Computed values

PBEsol run on Cu7Ag2 (110) (space group No. 71), 4.2 Å film finished: vacuum work function = 4.79 eV
PBEsol run on Pd2ZrSr (110) (space group No. 123), 9.6 Å film finished: vacuum work function = 2.98 eV
LDA run on AuZn2Ga (space group P4/mmm), (110) surface, 9.8 Å film finished: vacuum work function = 4.61 eV
r2SCAN run on Hf2MoIn (space group P4/mmm), (110) surface, 9.7 Å film finished: vacuum work function = 4.56 eV